{"formula": "cubic Na6MgBr8 (sodium magnesium bromide)", "sg": "Fm-3m", "xc": "r2SCAN+rVV10", "number of 4p electrons per bromine atom in filled states": 5.7, "occupied Br 4p band center relative to the valence band maximum [eV]": -0.95}
{"formula": "orthorhombic C12H12NaO12Sm", "sg": "C2221", "xc": "r2SCAN+rVV10", "number of 5d electrons per samarium atom in filled states": 1.2, "occupied Sm 5d band center relative to the valence band maximum [eV]": -4.03, "number of 1s electrons per hydrogen atom in filled states": 0.5, "occupied H 1s band center relative to the valence band maximum [eV]": -5.86, "number of 2p electrons per carbon atom in filled states": 2.4, "occupied C 2p band center relative to the valence band maximum [eV]": -4.92}
{"formula": "Ba6IrPt2Au", "sg": "R3", "xc": "r2SCAN", "worst-axis ρ_0λ [×10⁻¹⁶ Ω m²]": 50.4, "spin polarization P of the electric current [%]": -19}
{"formula": "Rb3SrPu2O9", "sg": "Cm", "xc": "r2SCAN+U", "net spin moment with SOC [μB per formula unit]": 0.91}
{"formula": "orthorhombic Na5InO4 (sodium indium oxide)", "sg": "Pbca", "xc": "HSE06", "calculated E_g [eV]": 3.2}
{"formula": "Ru3Ir", "sg": "Pmm2", "case": "193Ir Mössbauer spectrum", "xc": "r2SCAN", "isomer shift (IS) at the Ir site relative to Ir metal [mm/s]": 0.95}
{"formula": "tetragonal intermetallic Pd2InBi", "sg": "P4/mmm", "xc": "r2SCAN", "free-carrier plasma frequency [eV]": 6.24, "Fermi velocity v_F (rms) [×10⁵ m/s]": 8.61, "λ × ρ_0 [×10⁻¹⁶ Ω m²]": 11.5, "minimum plasma frequency [eV]": 5.68, "ħω_p (max) [eV]": 6.50, "ρ_0λ along the best axis [×10⁻¹⁶ Ω m²]": 11.1}
{"formula": "K4SeS", "sg": "R-3m", "xc": "r2SCAN+rVV10 shifted to the HSE06 gap", "direct absorption onset at α = 1 μm⁻¹ [eV]": 3.33, "calculated energy difference ΔE (absorption onset minus band gap) [eV]": 0.22, "direct absorption onset at α = 10 μm⁻¹ [eV]": 3.92, "α_dir(589 nm) [per μm]": 0.00, "ideal solar cell efficiency for a 0.5 μm thick absorber with direct absorption only [%]": 2.3}
{"formula": "monoclinic ReN2 (rhenium nitride)", "sg": "P21/c", "xc": "r2SCAN", "imaginary dielectric function ε_2 (interband only) at 3 eV": 16, "imaginary dielectric function ε_2 (interband only) at 5 eV": 14}
{"formula": "hexagonal Ti6ZnTe2 (titanium zinc telluride)", "sg": "P-62m", "xc": "r2SCAN", "worst-axis ρ_0λ [×10⁻¹⁶ Ω m²]": 53.6}
{"formula": "trigonal CoSO4", "sg": "P3121", "xc": "r2SCAN+U", "ΔE to next VB (same spin) [eV]": 0.02}
{"formula": "monoclinic Pb2Bi2O7 (lead bismuth oxide)", "sg": "Cm", "xc": "r2SCAN", "calculated E_g [eV]": 1.1}
{"formula": "Tutton salt K2Zn(SeO4)2·6H2O", "xc": "r2SCAN", "average volume per atom [Å^3/atom]": 11}
{"formula": "monoclinic Ba2InF8 (barium indium fluoride)", "sg": "C2/m", "xc": "r2SCAN", "number of 2p electrons per fluorine atom in filled states": 5.7, "occupied F 2p band center relative to the valence band maximum [eV]": -1.50}
{"formula": "monoclinic intermetallic Ba2Ag2Zn", "sg": "C2/m", "xc": "r2SCAN", "electronic DOS at the Fermi energy [per eV per atom]": 0.62}
{"formula": "orthorhombic K3CrBrF6", "sg": "Pbam", "xc": "r2SCAN+U", "average volume per atom [Å^3/atom]": 19}